Crystal  Space group  Case  Functional  Remark  Result
Hf<sub>4</sub>IrZn<sub>3</sub>  Pmmm, No. 47  neutral hafnium vacancy defect (Vac<sub>Hf</sub>) (next to 6 Hf, 2 Ir and 6 Zn), supercell size: 32 atoms  GGA-PBEsol  -  mean density of states in a window of roughly ±0.4 eV centred on E<sub>F</sub> 0.537 states/eV per atom
BaMgAuAg  R3m, No. 160  neutral magnesium vacancy defect (Vac<sub>Mg</sub>), supercell size: 32 atoms  r²SCAN+SOC  -  mean density of states in a window of roughly ±0.4 eV centred on E<sub>F</sub> 0.463 states/eV per atom
Ag<sub>3</sub>SF<sub>2</sub>  C2/m, No. 12  bromine replacing sulfur (Br<sub>S</sub>), sublattice concentration 1/5  r2SCAN meta-GGA  -  mean density of states in a window of roughly ±0.4 eV centred on E<sub>F</sub> 0.276 states/eV per atom
TiPtCu<sub>4</sub>  F-43m, No. 216  palladium replacing platinum (Pd<sub>Pt</sub>), x_Pd = 25%  GGA-PBEsol  -  mean density of states in a window of roughly ±0.4 eV centred on E<sub>F</sub> 0.512 states/eV per atom
Cu<sub>8</sub>Zn<sub>4</sub>Al<sub>7</sub>Ga  Fmm2, No. 42  -  GGA-PBEsol  -  mean density of states in a window of roughly ±0.4 eV centred on E<sub>F</sub> 0.261 states/eV per atom; ΔH<sub>mix</sub> relative to Cu<sub>2</sub>ZnAl<sub>2</sub> (Pmmn) and Cu<sub>2</sub>ZnGa<sub>2</sub> (Pmmn) -2.545 meV per atom
La2Cu4ZnSi3  C222  Pb substituting for Si (4-fold site), 1 in 9  HISS  -  mean density of states in a window of roughly ±0.4 eV centred on E<sub>F</sub> 0.318 states/eV per atom
La2Lu2Te2SeS  P2/m  -  SOGGA  -  mean density of states in a window of roughly ±0.4 eV centred on E<sub>F</sub> 0.446 states/eV per atom; ΔH<sub>mix</sub> relative to La<sub>4</sub>Te<sub>2</sub>SeS (P2/m) and Lu<sub>4</sub>Te<sub>2</sub>SeS (P2/m) 63.69 meV per atom
hafnium nitride  P6<sub>3</sub>/mmc, No. 194  neutral nitrogen vacancy defect (Vac<sub>N</sub>), supercell size: 36 atoms  r2SCAN meta-GGA  -  mean density of states in a window of roughly ±0.4 eV centred on E<sub>F</sub> 0.249 states/eV per atom
Ta<sub>2</sub>Mo<sub>2</sub>S<sub>3</sub>Se<sub>5</sub>  P3m1, No. 156  neutral selenium vacancy defect (Vac<sub>Se</sub>) (site 1 of 5), supercell size: 48 atoms  optB88-vdW  -  mean density of states in a window of roughly ±0.4 eV centred on E<sub>F</sub> 0.435 states/eV per atom
Pd3AuCu2Sn8  Pm  -  HSE06 hybrid DFT  -  mean density of states in a window of roughly ±0.4 eV centred on E<sub>F</sub> 0.322 states/eV per atom; ΔH<sub>mix</sub> relative to Pd<sub>2</sub>CuSn<sub>4</sub> (R-3m) and Au<sub>2</sub>CuSn<sub>4</sub> (R-3m) -1.419 meV per atom
Au2ZnGa2  P63/mmc  Cd substituting for Au, 1 in 12  HSE06 hybrid DFT  -  mean density of states in a window of roughly ±0.4 eV centred on E<sub>F</sub> 0.307 states/eV per atom
La<sub>3</sub>Y<sub>2</sub>Sn<sub>3</sub>  P6<sub>3</sub>/mcm, No. 193  -  r²SCAN+rVV10+SOC  -  mean density of states in a window of roughly ±0.4 eV centred on E<sub>F</sub> 0.854 states/eV per atom
Hf<sub>2</sub>ZrSn<sub>2</sub>Se<sub>10</sub>  P-1, No. 2  -  OFR2  -  mean density of states in a window of roughly ±0.4 eV centred on E<sub>F</sub> 0.260 states/eV per atom
Ru<sub>3</sub>PtNi<sub>3</sub>Ge<sub>4</sub>  P3m1, No. 156  neutral platinum antisite on the nickel site (Pt<sub>Ni</sub>) (site 2 of 3), supercell size: 33 atoms  GGA-PBEsol  -  mean density of states in a window of roughly ±0.4 eV centred on E<sub>F</sub> 0.702 states/eV per atom
Ti<sub>4</sub>ZnInN<sub>2</sub>  P-6m2, No. 187  neutral interstitial titanium (Ti<sub>i</sub>), supercell size: 32 atoms  OFR2  -  mean density of states in a window of roughly ±0.4 eV centred on E<sub>F</sub> 0.531 states/eV per atom
1T-tantalum disulfide  -  molybdenum replacing tantalum (Mo<sub>Ta</sub>), sublattice concentration 1/9  r²SCAN+D3(BJ)-ATM+SOC  doubtful: a reported test of magnetic order or of stability may not show what is said of it  mean density of states in a window of roughly ±0.4 eV centred on E<sub>F</sub> 0.348 states/eV per atom
V2Co  I4/mcm  -  WC  -  mean density of states in a window of roughly ±0.4 eV centred on E<sub>F</sub> 1.207 states/eV per atom
9R-BaRuO3  R-3m  Ca substituting for Ba (site 2 of 2), 1 in 6  r²SCAN+SOC  -  mean density of states in a window of roughly ±0.4 eV centred on E<sub>F</sub> 0.573 states/eV per atom
Ca5Al4  C2/m  -  GGA-PBEsol  -  mean density of states in a window of roughly ±0.4 eV centred on E<sub>F</sub> 0.759 states/eV per atom
Nb<sub>3</sub>Au<sub>2</sub>  I4/mmm, No. 139  copper replacing gold (Cu<sub>Au</sub>), sublattice concentration 1/10  r²SCAN-L  -  mean density of states in a window of roughly ±0.4 eV centred on E<sub>F</sub> 0.654 states/eV per atom
La8Ge3AsTe4  R-3m  Se substituting for Te (site 2 of 2), 1 in 8  r2SCAN meta-GGA  -  mean density of states in a window of roughly ±0.4 eV centred on E<sub>F</sub> 0.239 states/eV per atom
Ta<sub>2</sub>MoZn  P4/mmm, No. 123  -  r²SCAN+D3(BJ)-ATM+SOC  -  mean density of states in a window of roughly ±0.4 eV centred on E<sub>F</sub> 0.444 states/eV per atom
Ti<sub>2</sub>Ta<sub>2</sub>Co  I4/mmm, No. 139  neutral cobalt antisite on the tantalum site (Co<sub>Ta</sub>), supercell size: 25 atoms  BEEF-vdW  doubtful: the average over energy may be far from the value at the Fermi level itself, and can even change the other way  mean density of states in a window of roughly ±0.4 eV centred on E<sub>F</sub> 1.050 states/eV per atom
V<sub>7</sub>Al  Cmmm, No. 65  neutral vanadium vacancy defect (Va<sub>V</sub>) (next to 2 Al and 6 V), supercell size: 32 atoms  r²SCAN+rVV10  -  mean density of states in a window of roughly ±0.4 eV centred on E<sub>F</sub> 1.209 states/eV per atom
Al4Hf2ZrC6  R-3m  neutral Zr-on-Hf antisite, 52-atom cell  HSE06 hybrid DFT  doubtful  mean density of states in a window of roughly ±0.4 eV centred on E<sub>F</sub> 0.095 states/eV per atom
HfTiMoCu  P4mm, No. 99  neutral molybdenum antisite on the hafnium site (Mo<sub>Hf</sub>), supercell size: 32 atoms  HSE06 hybrid DFT  -  mean density of states in a window of roughly ±0.4 eV centred on E<sub>F</sub> 0.707 states/eV per atom
Ti8Ag4Al19Fe  I4/mmm  -  rMS-RPBEl  -  mean density of states in a window of roughly ±0.4 eV centred on E<sub>F</sub> 0.442 states/eV per atom; spin polarisation near the Fermi level -3.42 %; largest on-site spin moment 2.379 μB
Ag3As2O8  P-1  neutral O vacancy (site 1 of 4), 26-atom cell  r2SCAN meta-GGA  -  mean density of states in a window of roughly ±0.4 eV centred on E<sub>F</sub> 0.324 states/eV per atom
Ge6Si5C3  Cm  neutral Ge interstitial, 28-atom cell  HSE06 hybrid DFT  -  mean density of states in a window of roughly ±0.4 eV centred on E<sub>F</sub> 0.082 states/eV per atom
NbMoAg2Al4  Pmm2, orthorhombic  Cu incorporated on the Ag sublattice (next to 2 Ag, 6 Al, 2 Mo and 2 Nb), 1/8 substitution  r2SCAN meta-GGA  -  mean density of states in a window of roughly ±0.4 eV centred on E<sub>F</sub> 0.622 states/eV per atom
Ca<sub>2</sub>Pt<sub>3</sub>InAl<sub>4</sub>  P-4m2, No. 115  yttrium replacing calcium (Y<sub>Ca</sub>), x_Y = 12.5%  r²SCAN+SOC  -  mean density of states in a window of roughly ±0.4 eV centred on E<sub>F</sub> 0.451 states/eV per atom
Hf<sub>4</sub>Al<sub>3</sub>  Cmmm, No. 65  neutral interstitial carbon (C<sub>i</sub>), supercell size: 28 atoms  GGA-PBEsol  -  mean density of states in a window of roughly ±0.4 eV centred on E<sub>F</sub> 0.530 states/eV per atom